Calculated properties

r2SCANh run on cadmium zinc beryllium telluride (CdZn2BeTe4) (I-42m) finished: formation enthalpy = -0.6 eV/atom
r2SCAN+U run on titanium technetium oxide (Ti2TcO6) (P-31m) finished: highest magnetic moment on any atom = 1.39 μB, net magnetization = 0.00 T, energy gain of the FM state over the most stable alternative spin configuration = -295 meV per magnetic atom
DFT-HSE06 run on sodium tantalum chloride (NaTaCl6) (P-31c) finished: computed energy gap = 4.0 eV
vdW-DF-cx run on Mg(BH4)2 (P-3m1) finished: V/N = 10 Å³/atom
r2SCAN+U run on manganese titanium iodide (MnTiI5) (Ama2) finished: V/N = 46 Å³/atom
DFT-r2SCAN run on rubidium oxide (RbO3) (I4/mcm) finished: computed Eg^dir = 1.73 eV
DFT-r2SCAN run on HfVCo2 intermetallic (Fm-3m) finished: incompressibility = 174 GPa
DFT-HSE06 run on cesium bismuth fluoride (Cs3Bi2F9) (R-3m) finished: computed Eg^dir = 4.15 eV
DFT-HSE06 run on vacancy-ordered double perovskite Cs2PdI6 finished: computed energy gap = 0.5 eV
DFT-r2SCAN run on Zr6SnBAs (P-6) finished: volumetric mass density = 7.01 g/cm^3, E_hull (compound itself excluded from the hull) = 20 meV/atom, cohesive energy per atom = 5.88 eV/atom, DOS at the Fermi level = 0.35 per eV per atom
r2SCAN+rVV10 run on GdReO4Br2 (Cmcm) (remark: the magnetic order is undecided) finished: highest magnetic moment on any atom = 6.87 μB, net magnetization = 0.00 T, energy gain of the FM state over the most stable alternative spin configuration = 0.0 meV per magnetic atom
DFT-HSE06 run on copper scandium sulfide (Cu3ScS3) (P-31m) finished: formation enthalpy = -1.0 eV/atom
DFT-r2SCAN run on TlMnTe2 (P63/mmc) finished: V/N = 29 Å³/atom
r2SCAN+rVV10 run on indium aluminum selenide (InAlSe2) (I4/mcm) finished: volumetric mass density = 4.91 g/cm^3, E_hull (compound itself excluded from the hull) = 50 meV/atom, cohesive energy per atom = 3.73 eV/atom
DFT-r2SCAN run on Li10B2N5 (Immm) finished: computed energy gap = 0.0 eV
DFT-r2SCAN run on LiAgO (Cmme) finished: formation enthalpy = -1.1 eV/atom
r2SCAN+D4 run on BiBO3 (R3m) finished: net spin moment = 0.0 μ_B/atom
DFT-r2SCAN run on cobalt platinum oxide (CoPtO4) (P21/c) finished: incompressibility = 290 GPa
DFT-r2SCAN run on lithium tungsten selenide (Li2WSe4) (I-42m) finished: V/N = 29 Å³/atom
DFT-HSE06 run on Cs2Tl3I5Br2 (Amm2) finished: computed energy gap = 1.2 eV
r2SCAN+rVV10 run on CsRaF3 (R3c) finished: formation enthalpy = -3.5 eV/atom
r2SCAN+U run on LaCrSbO6 (C2/c) finished: highest magnetic moment on any atom = 1.69 μB, net magnetization = 0.00 T, energy gain of the FM state over the most stable alternative spin configuration = -1 meV per magnetic atom
r2SCAN+U+rVV10 run on Mn2O2(SeO3) (P21/m) finished: volumetric mass density = 4.69 g/cm^3
DFT-r2SCAN run on Li2SiP2 (Cc) finished: optical dielectric constant calculated with r2SCAN = 7.79
DFT-PBEsol run on SrYb3O4 (Pm-3m) finished: Hubbard-I promotion energy of an f electron into empty conduction states = 0.8 eV
DFT-r2SCAN run on titanium tantalum silicide (Ti2TaSi6) (Cmcm) finished: net spin moment = 0.0 μ_B/atom
r2SCAN+rVV10 run on rubidium potassium yttrium bromide (Rb2KYBr6) (P21/c) finished: net spin moment = 0.0 μ_B/atom
DFT-r2SCAN run on Mn3Ga4Si3N10 (P1) finished: highest magnetic moment on any atom = 3.89 μB, net magnetization = 0.00 T, energy gain of the FM state over the most stable alternative spin configuration = -139 meV per magnetic atom
DFT-r2SCAN run on lithium magnesium aluminum fluoride (LiMgAlF6) (P-31c) finished: volumetric mass density = 3.32 g/cm^3, E_hull (compound itself excluded from the hull) = 31 meV/atom, cohesive energy per atom = 5.04 eV/atom
a learned potential, on a structure that the potential relaxed and DFT didn't run on LiBeF3 (I41/a) finished: equilibrium volume V0 from ML force field relaxation only (no DFT relaxation) = 8.54 Å³/atom, MLIP formation energy (MLIP-relaxed structure, no DFT relaxation) = -3.366 eV/atom, ΔE_MLIP vs. competing phases (MLIP-relaxed, not DFT-relaxed) = 78 meV/atom [experiment: LiBeF3 (phase not stated): formation enthalpy -394.55 kcal/mol (298 K)]
r2SCAN+U+rVV10 run on Ni(OH)3 (P1) finished: volumetric mass density = 3.90 g/cm^3, E_hull (compound itself excluded from the hull) = 35 meV/atom
DFT-HSE06 run on TlLaS4 (P4/nbm) finished: computed energy gap = 2.1 eV